Calculated properties

With r²SCAN, we obtain for the (2-1-11) surface of PtAs2O6 [P-31m] a specific surface energy of 0.52 J/m^2.